DFT results

atomic nitrogen on the bare Cu(110) surface, surface coverage 0.93 /nm²; vdW-DF2; shortest bond from adsorbate N to surface Cu: 2.00 Å